{"compound": "gaseous GaCl2(Me-amd)", "system": "name: dichloro(N,N'-dimethylacetamidinato)gallium", "method": "G0W0@ωB97X-D3(BJ)//ωB97X-D3(BJ)", "remark": "not checked against measurements", "BE of occupied level 26 (levels counted from the highest, degeneracies grouped) [eV]": 30.2}
{"compound": "gaseous Zn(acac)2", "system": "name: bis(acetylacetonato)zinc", "method": "G0W0@ωB97X-D3(BJ)//ωB97X-D3(BJ)", "remark": "not checked against measurements", "BE of occupied level 26 (levels counted from the highest, degeneracies grouped) [eV]": 23.9, "BE of occupied level 27 (levels counted from the highest, degeneracies grouped) [eV]": 24.6, "BE of occupied level 28 (levels counted from the highest, degeneracies grouped) [eV]": 31.4}